Crystal & Space group & Theory & Result \\
\hline
CsRbSnCl6 & F-43m & PBE & Poisson's ratio (Hill average) 0.282; longitudinal speed of sound in a polycrystal 2.241 km/s; transverse speed of sound in a polycrystal 1.234 km/s; elastic Debye temperature 127.7 K \\
barium aluminum tantalate (Ba₂AlTaO₆) & P4/mmm & GW (G₀W₀@PBEsol) & computed band gap 2.54 eV \\